DFT results

Task: estimate the HSE06 result for orthorhombic BiCoS (Pmn2$_{1}$, #31) (remark: doubtful).
Answer: theoretical band gap E$_{g}$ 0.3 eV

Task: estimate the HSE12s result for rhombohedral Ti$_{5}$Si (R32, #155).
Answer: near-Fermi-level density of states (DOS, window half-width ≈ 0.2 eV) 0.507 states/eV per atom